Compound  System  Method  Hirshfeld atomic charge of Mg [e]  Cyclopentadienyl Hirshfeld charge q(Cp) [e]  Hirshfeld atomic charge of Cl [e]
gaseous MgCpCl  name: chloro(cyclopentadienyl)magnesium  ωB97X-D3(BJ)  0.59  -0.21  -0.38